Computed values

reaction dmbd* → CH3C(CH)C(CH2)CH3* + H* on Ru(0001), dmbd: 2,3-dimethylbutadiene by rev-vdW-DF2 => stretched C-H bond length in the TS geometry (bond breaking) 1.56 angstrom, absolute value of the transition-state imaginary frequency, frozen slab 814 cm^-1, net adsorbate charge at the transition state from Bader analysis -0.61 e, ZPE correction to E$_{a}$,fwd -0.13 eV
surface reaction CH$_{2}$C* + O* ⟶ CHC* + OH* on the Rh(211) slab by rev-vdW-DF2 => stretched C-H bond length in the TS geometry (bond breaking) 1.50 angstrom, H···O distance in the TS geometry (bond making) 1.14 angstrom, absolute value of the transition-state imaginary frequency, frozen slab 968 cm^-1, net adsorbate charge at the transition state from Bader analysis -0.92 e, ZPE correction to E$_{a}$,fwd -0.12 eV
the reaction Ir(acac)(CO)2* → Ir(CH3C(O)CC(CH3)O)(CO)2* + H* on Ir(211), acac: acetylacetonate by rev-vdW-DF2 => stretched C-H bond length in the TS geometry (bond breaking) 1.52 angstrom, absolute value of the transition-state imaginary frequency, frozen slab 783 cm^-1, net adsorbate charge at the transition state from Bader analysis -0.28 e, ZPE correction to E$_{a}$,fwd -0.18 eV
surface reaction CH$_{3}$CH* + O* ⟶ CH$_{2}$CH* + OH* on the Mo(111) slab by rev-vdW-DF2 => stretched C-H bond length in the TS geometry (bond breaking) 1.44 angstrom, H···O distance in the TS geometry (bond making) 1.20 angstrom, absolute value of the transition-state imaginary frequency, frozen slab 1442 cm^-1, net adsorbate charge at the transition state from Bader analysis -1.59 e, ZPE correction to E$_{a}$,fwd -0.13 eV